DFT results

| Crystal | Space group | Functional | Result |
|---|---|---|---|
| Nb2Hf2C3 | I4/mmm | PBEsol | D(E) averaged from about 0.2 eV below to about 0.2 eV above EF 0.629 states/eV per atom; Hill-averaged shear modulus GH 136.2 GPa; Young's modulus E in the Hill approximation 343.3 GPa; elastic constant C11 446.8 GPa; elastic constant C12 150.7 GPa; elastic constant C13 117.6 GPa |
| ordered AlSb0.75P0.25 | P-43m | HSE06 | calculated band gap 1.54 eV |